Simulation summary

With PET-OMAD-S (machine-learned potential), we obtain for SnGeSi4 (P3m1, no. 156) (at 4 GPa) a volume of 21.5 Å³/atom.